Simulation summary

crystal; case; theory; result
homogeneous gas-phase protolytic reaction between TaBr2I3 and HI producing TaBrI4 and HBr; -; ωB97X-D3(BJ); "newly formed Ta–I bond distance in product 1 2.61 Å; MBO of the newly formed Ta–I bond in product 1 1.26; Ta Hirshfeld charge (first product) 0.36 e; distance between the newly bonded H and Br atoms in the second product 1.42 Å; H-Br Mayer BO (bond formed, product 2) 0.99"
the transition state of the gas-phase protolysis TaI5 + CH3CH(CH3)OH → Ta(CH3CH(CH3)O)I4 + HI; singlet path; ωB97X-D3(BJ); "d(Ta–I) of the breaking bond 3.01 Å; Mayer bond index of the breaking Ta···I bond 0.55; d(H–O) of the breaking bond 1.44 Å; Mayer bond index of the breaking H···O bond 0.18; distance between the Ta and O atoms of the bond being made 1.96 Å; Mayer bond order of the forming Ta-O bond 0.91"
TaI5···(CH3)3CNH2 reactant complex on the gas-phase protonolysis pathway to Ta((CH3)3CNH)I4 + HI; singlet state; ωB97X-D3(BJ); "Ta–I distance (bond broken in the reaction) 2.71 Å; MBO of the Ta–I bond that breaks in the reaction 1.14; H–N distance (bond broken in the reaction) 1.02 Å; MBO of the H–N bond that breaks in the reaction 0.95; Ta–N distance (bond formed in the reaction) 2.38 Å; Mayer bond index of the Ta-N bond that the reaction creates 0.39"